CaCN2 in R-3m / HSE06 / HSE06 Fermi surface complexity factor for electrons 1.1 / smallest principal electron effective mass (HSE06) 0.50 m0 / maximum eigenvalue of the electron effective mass tensor at the HSE06 level 1.00 m0 / minimum vertical separation between the two lowest conduction bands near the CBM (HSE06) 2.7 eV / assured electron Fermi-surface complexity factor Nv*K* at the HSE06 level 1.1 / assured electron DOS mass mde calculated with the HSE06 hybrid functional 0.62 m0
BaSn3O4 in P-62c / HSE06 / HSE06 Fermi surface complexity factor for electrons 1 / smallest principal electron effective mass (HSE06) 0.50 m0 / maximum eigenvalue of the electron effective mass tensor at the HSE06 level 1.06 m0 / minimum vertical separation between the two lowest conduction bands near the CBM (HSE06) 0.09 eV / assured electron Fermi-surface complexity factor Nv*K* at the HSE06 level 1 / assured electron DOS mass mde calculated with the HSE06 hybrid functional 0.59 m0